Formula, Symmetry, Case, Method, Remark, Pairwise interaction energy ΔE_int (positive = repulsive) [eV]
Ge2Si13As, "P1, triclinic", distant pair, vdW-DF2, doubtful: it includes the strain energy of another functional's geometry, -0.019
Ir3Rh15Al16Ga2, "C2/m, monoclinic", distant pair, HSE06 hybrid DFT, doubtful: it includes the strain energy of another functional's geometry, 0.005
Sc4InGaON5, "Cm, monoclinic", distant pair, HSE06 hybrid DFT, doubtful: it includes the strain energy of another functional's geometry, 0.168
Y9Sn3PTe5, C2, close pair, GGA-PBEsol, doubtful: the reference from which the result counts may be unsound, 0.012